Calculated properties

At the r²SCAN level, W2V2TaSi10 [C2] shows a net moment of 0.00 μB/atom. According to r²SCAN+U+V (U and V by linear response), VTbO3 [Pnma] (element: V) (remark: 4f moments left out) has a largest moment of an atom by r2SCAN+U+V of 1.55 μB. At the r²SCAN level, a neutral nitrogen vacancy in Zr5HfN5 [C2/m] shows a change of the net moment by a vacancy of 0.00 μB. According to r²SCAN+rVV10, against HSE06's band edges, interstitial H in Bi3O2S3 [I4/mmm] has a formation energy of interstitial H⁺ at the valence-band top of 0.39 eV. At the the study of a defect (r²SCAN, against HSE06's band edges) level, an oxygen vacancy in ScLi3O3 [R-3] shows a mid-gap formation energy of an O vacancy at the oxygen-poor limit of 0.50 eV. According to r²SCAN, Ga3Ni13Ge6 [P3_121] has an energy of formation of -0.30 eV/atom. According to r²SCAN, the (100) surface of Y5Si4 [P21/c] has an adsorption energy of whole CH4 in r2SCAN of -0.19 eV. According to the study of a defect (r²SCAN+rVV10, against HSE06's band edges), Bi on Mg's site in zinc-blende MgSe [F-43m] has a defect's formation energy in mid-gap, under the growth that favours it of 0.97 eV. According to r²SCAN, Ti2YN2 [Immm] has an energy of formation of -1.62 eV/atom. According to r²SCAN, the In2Ca2O5 (001) surface [Pnma] has an ionization energy of 5.60 eV. At the r²SCAN level, the Ga2Te3 (010) surface [Cc] shows a surface energy of 0.31 J/m2. At the r²SCAN+rVV10 level, ZnGa9As9S [R3m] shows a shear modulus of 46 GPa and a Young's modulus of 115 GPa. According to r²SCAN, the (011) surface of Ta2V3Si3 [Ibam] has a surface energy of 2.39 J/m2. According to r²SCAN, Ni6Y3Si5 [Immm] has a volume of 14.5 Å³/atom. According to r²SCAN, ordered MgSe0.5S0.5 [P-4m2] has an electronic permittivity by r2SCAN of 4.01. At the r²SCAN level, HfMgBi2O6 [R3] (remark: with spin-orbit coupling) shows an energy above competing phases of 45 meV/atom. According to r²SCAN+rVV10, Zn2TeS [I-42d] has a density of 5.15 g/cm³, an energy above competing phases of 37 meV/atom and a cohesive energy of 2.94 eV/atom. At the r²SCAN+rVV10 level, Sc4As3S [R-3m] shows a volume of 19.6 Å³/atom. At the r²SCAN+rVV10 level, In2ScSe4 [R-3m] shows a shear modulus of 8 GPa and a Young's modulus of 22 GPa. At the r²SCAN+rVV10 level, the ordered Sr0.5Ca0.5I2 (100) surface [P2/m] shows a surface energy of 0.08 J/m2. According to the study of doping limits (r²SCAN+rVV10, against HSE06's band edges), CaHI [P4/nmm] has a n-type doping limit below the conduction-band bottom of -0.36 eV and a p-type doping limit above the valence-band top of 1.82 eV. According to HSE06, as a correction to r²SCAN+rVV10, the (100) surface of Rb2CdSiSe4 [I-42m] has an ionisation energy by HSE06 of 6.27 eV and an electron affinity by HSE06 of 2.84 eV. According to r²SCAN, Ca16RuSi7O32 [Cm] has a net moment of 0.00 μB/atom. At the HSE06 level, SnZnCs2Te4 [I-42m] shows a theoretical least direct gap of 2.08 eV and a theoretical band gap with spin-orbit coupling of 1.25 eV.